{"compound": "Pca2_1 Hf0.5Zr0.5O2 (010) slab in vacuum (6 cation layers)", "system": "polar axis c, Hf and Zr in alternate planes, 2×1 cell, bare, doped with 1 Si for Hf per 53 Å² cell, dopants in the second cation layer", "method": "r²SCAN on r²SCAN+rVV10 geometries", "remark": "not checked against measurements", "solution energy with α-cristobalite consumed and monoclinic HfO2 released [eV per Si]": -0.028, "Δ(E_vac,near − E_vac,far) on doping (faces near to and far from the dopants) [eV]": 0.13}
{"compound": "a free-standing (111) film of 6 cation layers cut from monoclinic (P21/c) ZrO2", "system": "bare, doped with 1 Si for Zr per 49 Å² cell, dopants in the middle layers", "method": "r²SCAN on r²SCAN+rVV10 geometries", "remark": "not checked against measurements", "solution energy with α-cristobalite consumed and monoclinic ZrO2 released [eV per Si]": 2.110, "doping-induced change in vacuum-level offset (absolute value) [eV]": 0.42}